First-principles data

Within r2SCAN on r2SCAN+rVV10 geometries, a free-standing (101) film of 8 cation layers cut from polar orthorhombic (Pca21) ZrO2 (polar axis c, with 1 × (O replaced by NH) on each face per 37 Å² cell) (remark: not checked against measurements; includes the effect of the field from its faces' net charge; the bare film is only metastable; it may have no barrier to the lower form; only metastable) is found to have a reaction energy relative to the bare film per O replaced by NH, with NH₃ consumed and H₂O released (negative if favorable) of 0.983 eV.

Within r2SCAN on r2SCAN+rVV10 geometries, a self-supporting (011)-cut sheet of orthorhombic HfO₂ (polar space group Pmn2_1, No. 31) made up of 5 layers of cations (indexed on a 3.4 × 5.1 × 3.8 Å cell, with 2 × (O replaced by 2 F) on each face per 43 Å² cell, faces named by its polarization as cut) (remark: not checked against measurements; the film left that phase as it relaxed, and what it became depends on the search; rough, as the bare film leaves this phase) is found to have a substitution energy per O replaced with 2 F, relative to the clean slab, with HF as reactant and H₂O as by-product (negative if exothermic) of -1.893 eV.

Within r2SCAN+rVV10, a t-Hf₀.₅Zr₀.₅O₂ (100) slab in vacuum (P42/nmc, 8 cation layers) (indices based on a 3.6 × 3.6 × 5.2 Å unit cell, alternating Hf/Zr layers, 2 substitution(s) of 2 F for one O per 37 Å² on each side) (remark: not checked against measurements; the bare film is only metastable; it may have no barrier to the lower form; only metastable) is found to have a substitution energy per O replaced with 2 F, relative to the clean slab, with HF as reactant and H₂O as by-product (negative if exothermic) of -2.535 eV and an IE shift vs. bare film (from bulk E_v, avg. of both faces) of 2.68 eV.